{"formula": "TaWMo₂P₄", "sg": "#25", "xc": "PET-MAD-S 1.6 (machine-learned potential)", "modulus of rigidity (Hill average) [GPa]": 121.4, "VRH Young's modulus [GPa]": 302.6, "isotropic Poisson ratio (VRH)": 0.247, "longitudinal wave velocity of the polycrystalline aggregate [km/s]": 6.144, "aggregate shear-wave velocity VS [km/s]": 3.563, "θD from the mean sound velocity [K]": 479.7}
{"formula": "KAsS2", "sg": "P-3m1", "xc": "PET-OMAD-S+D3(BJ) (machine-learned potential)", "modulus of rigidity (Hill average) [GPa]": 29.74, "VRH Young's modulus [GPa]": 74.99, "elastic stiffness c11 [GPa]": 87.66, "elastic stiffness c12 [GPa]": 34.37, "elastic stiffness c13 [GPa]": 31.23, "elastic stiffness c33 [GPa]": 101.4}
{"formula": "In₄P₂AsSb", "sg": "#115", "xc": "PBEsol", "modulus of rigidity (Hill average) [GPa]": 25.93, "VRH Young's modulus [GPa]": 67.48, "elastic stiffness c11 [GPa]": 95.62, "elastic stiffness c12 [GPa]": 29.60, "elastic stiffness c13 [GPa]": 44.59, "elastic stiffness c33 [GPa]": 79.56}
{"formula": "TiNbAl", "sg": "#194", "xc": "PET-MAD-S 1.6 (machine-learned potential)", "modulus of rigidity (Hill average) [GPa]": 77.81, "VRH Young's modulus [GPa]": 195.5, "elastic stiffness c11 [GPa]": 250.3, "elastic stiffness c12 [GPa]": 98.21, "elastic stiffness c13 [GPa]": 52.81, "elastic stiffness c33 [GPa]": 295.0}